Calculated properties

| crystal | symmetry | system | method | remark | surface energy [J/m²] | observed |
|---|---|---|---|---|---|---|
| ScTaC2(11-20) | R-3m, #166 | thickness t = 7.9 Å | DFT (PBEsol) | - | 3.44 | - |
| polar orthorhombic zirconia(010) | - | thickness t = 15.2 Å | rigid-ion Morse (force field) | - | 2.89 | ZrO2 (amorphous): mean surface energy = 0.5 J/m² (surface in air, drop solution calorimetry) |
| ZrNiGe2(100) | Pmn2_1, #31 | thickness t = 7.8 Å | SevenNet-0 (machine-learned potential) | - | 1.16 | - |
| NiAs-type MoN | P63/mmc | (10-10) surface, 5.0 Å film | DFT (PBEsol) | - | 1.12 | - |
| omega-zirconium(0001) | - | thickness t = 5.2 Å | AM05 | doubtful: it includes the strain energy of another functional's geometry | 2.39 | Zr (α (hcp), P63/mmc): mean surface energy = 1.9 J/m² |
| D022 Ni3Nb(100) | - | thickness t = 7.3 Å | DFT (PBEsol) | doubtful: it includes the strain energy of another functional's geometry | 2.85 | - |
| ditantalum silicide (Ta2Si) | I4/mcm, #140 | (101) surface, thickness t = 9.8 Å | WC | doubtful: it includes the strain energy of another functional's geometry | 2.80 | - |
| Ga2AlP2As | P3m1 | (11-20) surface, 9.8 Å film | DFT (PBEsol) | - | 0.84 | - |
| wurtzite AlN | P63mc | (10-10) surface, 8.1 Å film | DFT (PBEsol) | doubtful: it includes the strain energy of another functional's geometry | 2.25 | - |
| lautite (CuAsS) | Pnma, #62 | (100) surface, thickness t = 5.6 Å | PET-OMAD-S (machine-learned potential) | - | 0.42 | - |
| TaV2W3(010) | Cmmm, #65 | thickness t = 8.9 Å | DFT-LDA | - | 3.13 | - |
| In2Al3P4As(11-20) | R3m, #160 | thickness t = 8.0 Å | DFT (PBEsol) | - | 0.77 | - |
| NaSi2N3(110) | Cmc2_1, #36 | thickness t = 9.5 Å | DFT-LDA | doubtful: it includes the strain energy of another functional's geometry | 1.68 | - |
| hcp scandium(0001) | - | thickness t = 5.1 Å | DFT-LDA | - | 1.35 | - |
| Si2CGe | P3m1 | (11-20) surface, 3.5 Å film | DFT (PBE) | - | 0.30 | - |
| AgBiAsI | R3m | (11-20) surface, 10.4 Å film | DFT (r2SCAN) | doubtful: the cells may differ in a second way, such as a distortion that only some of them made, so their differences needn't come from the stated change | 0.18 | - |